Calculated properties

We ran rev-vdW-DF2 on gaseous Al2(C5H12N2)(Me)4 (from the crystal with space group P2/c, 2 formula units per primitive cell) and found that its total dipole moment is 3.91 D, its lowest harmonic wavenumber is 59 1/cm, its average Al–C bond length is 1.998 Å and its average Al–N bond length is 2.072 Å.